DFT-HSE06 gives Y on Al's site next to a vacancy of Al in alpha-Al2O3 in R-3c (in its lowest form at each charge) (remark: not checked against measurements) a relaxation volume in charge state -1 with the Fermi level at the valence band maximum of 16.2 Å3, a relaxation volume for q = -1, EF at the CBM of 8.0 Å3, a sensitivity of the defect formation energy to biaxial tensile strain in the (001) plane, charge state -1, electron chemical potential at the VBM of -360 meV/%, a minimum ∂E_form/∂ε over orientations, uniaxial tension along [100] with lateral relaxation, charge state -1, Fermi level at Ev of -211 meV/% and a formation energy change per unit tensile strain under [100] uniaxial stress, highest value over orientations, q = -1, EF at the valence band maximum of -40 meV/%.
DD-r²SCAN gives La on Hf's site next to Ta on Hf's site in HfO2 in Pca21 (in its lowest form at each charge) (remark: not checked against measurements) a relaxation volume in charge state 0 of 10.9 Å3, a strain derivative of the formation energy in charge state 0 under tensile biaxial strain in the (001) plane of -219 meV/% and a slope of defect formation energy vs. axial tensile strain, uniaxial stress in the [100] direction, q = 0 of -69 meV/%.
DFT-HSE06 predicts that a Ga dopant on a Si site paired with a F dopant on a C site in 4H-SiC (in its lowest form at each charge) (remark: not checked against measurements) has a relaxation volume in charge state 0 of 8.3 Å3, a strain derivative of the formation energy in charge state 0 under tensile biaxial strain in the (001) plane of -64 meV/%, a lowest slope of formation energy vs. tensile strain among defect orientations, uniaxial stress along [100], charge 0 of -66 meV/% and a maximum ∂E_form/∂ε over orientations, uniaxial tension along [100] with lateral relaxation, charge state 0 of 57 meV/%.
DFT-r2SCAN predicts that a S dopant on a P site paired with a Mg dopant on an In site in cubic InP in F-43m, No. 216 (in its lowest form at each charge) has a relaxation volume in charge state 0 of -2.8 Å3, a strain derivative of the formation energy in charge state 0 under tensile biaxial strain in the (001) plane of 11 meV/%, a lowest slope of formation energy vs. tensile strain among defect orientations, uniaxial stress along [110], charge 0 of 4 meV/% and a maximum ∂E_form/∂ε over orientations, uniaxial tension along [110] with lateral relaxation, charge state 0 of 7 meV/%.
DD-r²SCAN predicts that a S dopant on an O site paired with a S dopant on an O site in wurtzite ZnO (in its lowest form at each charge) (remark: not checked against measurements) has a relaxation volume in charge state +2 with the Fermi level at the valence band maximum of 28.5 Å3, a relaxation volume for q = +2, EF at the CBM of 33.4 Å3, a sensitivity of the defect formation energy to biaxial tensile strain in the (001) plane, charge state +2, electron chemical potential at the VBM of -206 meV/%, a minimum ∂E_form/∂ε over orientations, uniaxial tension along [100] with lateral relaxation, charge state +2, Fermi level at Ev of -97 meV/% and a formation energy change per unit tensile strain under [100] uniaxial stress, highest value over orientations, q = +2, EF at the valence band maximum of 25 meV/%.
DFT-HSE06 predicts that a S dopant on an O site paired with a N dopant on an O site in low quartz (SiO2) (in its lowest form at each charge) (remark: not checked against measurements) has a relaxation volume in charge state +1 with the Fermi level at the valence band maximum of -12.9 Å3, a relaxation volume for q = +1, EF at the CBM of 4.0 Å3, a sensitivity of the defect formation energy to biaxial tensile strain in the (001) plane, charge state +1, electron chemical potential at the VBM of 89 meV/%, a minimum ∂E_form/∂ε over orientations, uniaxial tension along [100] with lateral relaxation, charge state +1, Fermi level at Ev of -2 meV/% and a formation energy change per unit tensile strain under [100] uniaxial stress, highest value over orientations, q = +1, EF at the valence band maximum of 76 meV/%.
DFT-HSE06 predicts that a substitutional Sn atom paired with a substitutional Au atom in diamond cubic Si (in its lowest form at each charge) (remark: the spin is unsure) has a relaxation volume in charge state -1 with the Fermi level at the valence band maximum of 13.5 Å3, a relaxation volume for q = -1, EF at the CBM of 16.3 Å3, a minimum dE_f/dε over defect orientations for biaxial tensile strain in the (001) plane, q = -1, EF at the VBM of -160 meV/%, a maximum dE_f/dε over defect orientations for biaxial tensile strain in the (001) plane, q = -1, EF at the VBM of -75 meV/%, a minimum ∂E_form/∂ε over orientations, uniaxial tension along [110] with lateral relaxation, charge state -1, Fermi level at Ev of -112 meV/% and a formation energy change per unit tensile strain under [110] uniaxial stress, highest value over orientations, q = -1, EF at the valence band maximum of 30 meV/%.
DD-r²SCAN predicts that a Rh dopant on a Sn site in tetragonal rutile SnO2 (in its lowest form at each charge) (remark: not checked against measurements) has a relaxation volume in charge state -1 with the Fermi level at the valence band maximum of -1.7 Å3, a relaxation volume for q = -1, EF at the CBM of -10.3 Å3, a sensitivity of the defect formation energy to biaxial tensile strain in the (001) plane, charge state -1, electron chemical potential at the VBM of 27 meV/% and a rate of change of formation energy with axial tensile strain, stress applied along [100] only, charge -1, electron chemical potential at the valence band maximum of 5 meV/%.